chromium tantalum oxide CrTaO₄ (P2/m), temperature: 300 by Boltzmann equation in PET-OMat, on a structure that the potential relaxed and DFT didn't (remark: without scattering by spins) → MLIP-BTE ⟨κ_lat⟩ at 300 K 16.37 W/m-K, lattice thermal conductivity along the most conductive direction at 300 K from the Boltzmann transport equation with a machine-learned potential 33.01 W/m-K, LTC in the most thermally resistive direction at 300 K from the phonon Boltzmann equation with MLIP force constants 7.05 W/m-K, κ_ph anisotropy ratio (max/min, 300 K, MLFF + BTE) 4.68, average isotopically pure lattice thermal conductivity at 300 K (BTE, machine-learning potential) 16.43 W/m-K, lattice contribution to the a-axis thermal conductivity at 300 K (MLFF + BTE) 7.35 W/m-K
lutetium niobium oxide LuNbO₃ (P2₁) by r2SCAN with independent particles and HSE06's gap, at long wavelengths → zero-frequency birefringence at the independent-particle level 0.672, static refractive index in the independent-particle approximation 2.60
barium silver scandium oxide Ba₂AgScO₄ (P4/mmm), (210) facet by r²SCAN → surface formation energy 0.94 J/m2
intermetallic RhCu₃Be₄ (Im-3m), spin-orbit: if heavy by r2SCAN with the coupling to phonons → γ (r2SCAN, with SOC correction if any) 11.64 mJ/(mol K²)